Simulation summary

formula; space group; method; average volume per atom [Å3/atom]
Mg5S4Se; R3m; PBEsol; 23.2
ZnCTe2; R3m; LDA; 21.0